Simulation summary

The V_Pd^× defect in rhombohedral PdFe (R-3m, No. 166) (32-atom supercell) was studied in DFT-PBEsol, where its mean outward relaxation of the nearest neighbours around the defect equals -0.048 Å and its maximum host-atom displacement equals 0.054 Å. Within DFT-PBEsol, a neutral O vacancy (next to 1 Ga and 2 Ge) in alpha-Ga4GeO8 (C2/m) (26-atom cell) is found to have a mean outward relaxation of the nearest neighbours around the defect of -0.106 Å and a maximum host-atom displacement of 0.324 Å. Within DFT-PBEsol, a neutral Ta-on-Ti antisite (site 2 of 3) in TaTi3Si4 (Pmmm) (32-atom cell) is found to have a mean outward relaxation of the nearest neighbours around the defect of 0.024 Å and a maximum host-atom displacement of 0.047 Å. Within DFT (LDA), a neutral Ge vacancy (site 3 of 4) in GeSi2 (P3m1) (48-atom cell) is found to have a mean outward relaxation of the nearest neighbours around the defect of -0.350 Å and a maximum host-atom displacement of 0.594 Å. The V_Ga^× defect in corundum-type Ga2O3 (40-atom supercell) was studied in DFT-PBEsol, where its mean outward relaxation of the nearest neighbours around the defect equals 0.157 Å and its maximum host-atom displacement equals 0.258 Å. A neutral O vacancy (next to 2 Ti) in Sr2TiNbO6 (P4/mmm) (30-atom cell) was studied in DFT-PBEsol, where its mean outward relaxation of the nearest neighbours around the defect equals 0.061 Å and its maximum host-atom displacement equals 0.134 Å. Within PBE+D3(BJ), the Sn_S^× defect (site 3 of 4) in hexagonal Mo3SnS8 (P-6m2, No. 187) (36-atom supercell) is found to have a mean outward relaxation of the nearest neighbours around the defect of 0.122 Å and a maximum host-atom displacement of 0.136 Å. The Sn_S^× defect (next to 3 Sn) in trigonal SnHfS2Se2 (P3m1, No. 156) (24-atom supercell) was studied in PBE+D3(BJ), where its mean outward relaxation of the nearest neighbours around the defect equals 0.045 Å and its maximum host-atom displacement equals 0.122 Å. The Te_Mo^× defect (next to 6 Se) in hexagonal MoSeTe (P-6m2, No. 187) (24-atom supercell) was studied in rev-vdW-DF2, where its mean outward relaxation of the nearest neighbours around the defect equals 0.152 Å and its maximum host-atom displacement equals 0.189 Å. Within DFT-PBEsol, the V_In^× defect in trigonal InScN2 (P3m1, No. 156) (-2% biaxial strain in the (0001) plane, 36-atom supercell) is found to have a mean outward relaxation of the nearest neighbours around the defect of 0.164 Å and a maximum host-atom displacement of 0.177 Å. The V_Se^× defect (next to 3 Mg and 1 Zn) in trigonal ZnMgSe2 (P3m1, No. 156) (36-atom supercell) was studied in DFT-PBE, where its mean outward relaxation of the nearest neighbours around the defect equals -0.343 Å and its maximum host-atom displacement equals 0.760 Å. The S_Pb^× defect (site 3 of 3) in monoclinic Pb5SnS4Se2 (P2/m, No. 10) (24-atom supercell) was studied in DFT-r2SCAN, where its mean outward relaxation of the nearest neighbours around the defect equals 0.117 Å and its maximum host-atom displacement equals 0.298 Å. The V_Mn^× defect in tetragonal Au2Mn (I4/mmm, No. 139) (27-atom supercell) was studied in DFT-PBE, where its mean outward relaxation of the nearest neighbours around the defect equals -0.037 Å and its maximum host-atom displacement equals 0.051 Å. The V_Ni^× defect in D019 SnNi3 (24-atom supercell) was studied in DFT-PBEsol, where its mean outward relaxation of the nearest neighbours around the defect equals -0.015 Å and its maximum host-atom displacement equals 0.081 Å. Within DFT-PBE, the V_Ge^× defect (next to 3 Te) in monoclinic SnGe4STe4 (Cm, No. 8) (30-atom supercell) is found to have a mean outward relaxation of the nearest neighbours around the defect of 0.065 Å and a maximum host-atom displacement of 0.516 Å. The V_Ta^× defect in 2H-TaS2 (24-atom supercell) was studied in PBE+D3(BJ), where its mean outward relaxation of the nearest neighbours around the defect equals 0.022 Å and its maximum host-atom displacement equals 0.068 Å.